DFT results

Q: What does DFT-LDA give for wurtzite GaN in P63mc (+2.4% biaxial strain in the (10-10) plane)?
A: The lowest optical phonon at the zone centre (negative if imaginary) is 135.8 cm⁻¹.

Q: What does MACE-MPA-0 (machine-learned potential) give for Ge2Sb2Te5 in Cm (-1% biaxial strain in the (001) plane)?
A: The energy relative to the unstrained cell is 1.417 meV/atom and the mean in-plane stress, positive in tension is -0.704 GPa.

Q: What does HSE06@PBE give for hexagonal Ba₃SrNb₂O₉ in P6₃/mmc, No. 194 (-2.25% biaxial (0001) strain at constant perpendicular cell length)?
A: The calculated band gap is 5.39 eV.

Q: What does GW (G0W0@PBE) give for Mg2ZnO3 in P-3m1 (-0.75% biaxial strain in the (0001) plane)?
A: The calculated band gap is 5.13 eV.

Task: estimate the r2SCAN meta-GGA result for monoclinic Sm₂CoMnO₆ in P2₁/c, No. 14 (remark: 4f levels left out).
Answer: calculated gap between filled and empty bands at the mesh's k-points, which can be wider than the band gap (0 if under 0.1 eV) 1.05 eV

Q: What does DFT (PBEsol) give for monoclinic ordered Ge₀.₂₅Si₀.₇₅O₂ in P2/m, No. 10 (under biaxial strain of +3% in the (001) plane)?
A: The lattice constant a is 4.375 Å, the lattice constant b is 2.816 Å, the lattice constant c is 8.291 Å, the density is 4.632 g/cm³, the mean distance to the nearest neighbour is 1.817 Å and the shortest distance from Ge to its first shell of neighbours is 1.870 Å.

Q: What does DFT (PBEsol) give for tetragonal Pb₂HfNbO₆ in P4/mmm, No. 123 (under biaxial strain of -1.5% in the (001) plane)?
A: The strain normal to the (001) plane is 0.983 %.

Q: What does EAM (force field) give for Ag2CuAl9 in P4/mmm (+2.4% biaxial strain in the (001) plane)?
A: The energy relative to the unstrained cell is 5.672 meV/atom and the mean in-plane stress, positive in tension is 2.124 GPa.

Task: estimate the r²SCAN+rVV10 result for orthorhombic HfVTi₂O₈ in Cmmm, No. 65.
Answer: magnetic moment 0.08 μB per atom

Q: What does r2SCAN meta-GGA give for trigonal ScIn₂YN₄ in P3m1, No. 156?
A: The volume is 15.8 Å³ per atom.

Q: What does r2SCAN meta-GGA give for rhombohedral tetraindium tritelluride (In₄Te₃) in R-3m, No. 166?
A: The density of states within about 0.2 eV of the Fermi level is 0.453 states/eV per atom.

Q: What does r2SCAN meta-GGA give for monoclinic YSc₂In₃N₆ in Cm, No. 8?
A: The calculated band gap is 1.50 eV.